First-principles data

orthorhombic Bi4Pd3NiZr4 (space group Fmm2) by r²SCAN+D3(BJ) → density 9.312 g/cm³, mean distance to the nearest neighbour 2.706 Å, lattice constant a 6.519 Å, lattice constant b 8.440 Å, lattice constant c 20.47 Å, mean distance from Ni to its 9 nearest neighbours 2.740 Å
HfVCo4 (space group F-43m), Sc substituting for Hf, 1 in 4 by DFT-HSE06 (remark: doubtful: the cells may be in different spin or electronic states, so their differences needn't come from the stated change) → density of states within about 0.4 eV of the Fermi level 0.430 states/eV per atom, spin polarisation near the Fermi level -3.16 %, net spin moment of the cell 24.13 μB, largest spin moment on one atom 1.724 μB
monoclinic SnRuSe (space group P21/c) by DFT-PBEsol → energy of formation -0.3 eV/atom
hexagonal Bi2RuSc6 (space group P-62m) by optB88-vdW → density of states within about 0.4 eV of the Fermi level 1.048 states/eV per atom